Calculated properties

With LDA, we obtain for a CuInP2S6-type monolayer of CuBiP2S6 in its polar form (the polar form is taken with its dipole pointing up, in an applied vertical field D/ε0, positive upward, atoms held fixed, steps are vacuum above minus below, without the applied field's own drop) (remark: not checked against measurements) an electrostatic potential step Δφ at 2 V/nm of 1322.9 mV.